SCAN run on cadmium metastannate (CdSnO3) (Cm, #8) (remark: doubtful) finished: harmonic mean of the directional hole effective masses = 1.767 m0